Calculated properties

formula; symmetry; system; method; remark; result
CrWNb2C2; P4mm, no. 99; neutral C self-interstitial (C_i), 24-atom supercell; DFT (PBEsol); -; density of states within about 0.4 eV of the Fermi level 0.511 states/eV per atom
Hf8C4N; R-3m, no. 166; Zr on the Hf site (ZrHf) (3-fold site), substitution level 1/16; SCAN+rVV10; -; density of states within about 0.4 eV of the Fermi level 0.342 states/eV per atom
RuCu3Ni5; Imm2; -; hybrid DFT (HSE06); doubtful: the cell isn't fully relaxed; calculated band gap 0.00 eV
Ti4CoAg3; P4/mmm; -; PBEsol+DMFT; -; "largest lasting moment of a d shell in the paramagnet 0.590 μB; largest instantaneous moment of a d shell 1.785 μB; mass enhancement of the quasiparticles 1.501"
CaRuSn; P4/nmm; (100) surface, 9.0 Å film; DFT (PBEsol); -; surface energy 1.28 J/m2
ScLa3Mg4; P4/mmm, no. 123; Li on the Mg site (LiMg) (9-fold site), 25% Li substitution; HSE12s; -; density of states within about 0.4 eV of the Fermi level 0.867 states/eV per atom
BiSb3S6; P2_1/m, no. 11; As on the Sb site (AsSb) (site 1 of 3), 8.33% As substitution; HSEsol; -; "calculated widest gap near the Fermi level 1.313 eV; calculated gap between filled and empty levels 1.313 eV"
Sn3InAg4Au2; Amm2, no. 38; -; DFT (r2SCAN); doubtful: the cell and its end members may not have kept one structure; energy of mixing from AuAg2In2 and AuAg2Sn2 in the I4mm structure 11.87 meV/atom
Nb6Ni7; R-3m; (10-11) surface, 4.1 Å film; HISS; -; density of states within about 0.2 eV of the Fermi level 0.757 states/eV per atom
monteponite (cadmium monoxide); -; Ga on the Cd site (GaCd), substitution level 1/16; DFT (r2SCAN); -; substitution energy -0.95 eV
BaRh2In; R-3m; (11-20) surface, 9.2 Å film; r2SCAN+SOC; -; calculated band gap 0.00 eV
rock salt yttrium(III) nitride; -; Cd on the Y site (CdY), substitution level 1/16; DFT (r2SCAN); -; "lattice constant a 4.890 Å; mean distance from the doped site to its 6 nearest neighbours 2.532 Å; change in volume per atom -0.383 %"